Simulation summary

Zn$_3$Hg$_2$Se$_3$Te$_2$ (space group Cm) / HSE06 / mean distance between the mercury site and the 4 closest atoms 2.724 Å
Hg$_3$MgS$_2$TeSe (space group Pm) / r2SCAN / mean distance between the mercury site and the 4 closest atoms 2.661 Å
HgCd$_5$S$_3$Te$_3$ (space group Cm) / HSE06 / mean distance between the mercury site and the 4 closest atoms 2.690 Å
InHgBa (space group C2/m) / r2SCAN / mean distance between the mercury site and the 4 closest atoms 3.111 Å
ZnHg$_3$Se$_3$Te (space group Pm) / r2SCAN / mean distance between the mercury site and the 4 closest atoms 2.707 Å
Hg$_3$Pb$_3$S$_2$Se$_4$ (space group Cm) / r2SCAN / mean distance between the mercury site and the 4 closest atoms 2.685 Å
SnHgAs (space group C2) / r2SCAN / mean distance between the mercury site and the 4 closest atoms 2.804 Å
Zn$_2$CdHgTeSe$_3$ (space group Pm) / HSE06 / mean distance between the mercury site and the 4 closest atoms 2.690 Å
Sr2MgHg3 (space group Cm) / r2SCAN / mean distance between the mercury site and the 4 closest atoms 3.007 Å
Hg$_2$Zn$_3$MgS$_2$Se$_4$ (space group Cm) / r2SCAN / mean distance between the mercury site and the 4 closest atoms 2.640 Å
Hg$_4$Cd$_3$SSe$_6$ (space group Cm) / r2SCAN / mean distance between the mercury site and the 4 closest atoms 2.667 Å
Sn$_2$Hg$_2$P$_3$Sb (space group C2) / r2SCAN / mean distance between the mercury site and the 4 closest atoms 2.634 Å
Zn$_3$Hg$_3$S$_2$Se$_4$ (space group Cm) / HSE06 / mean distance between the mercury site and the 4 closest atoms 2.608 Å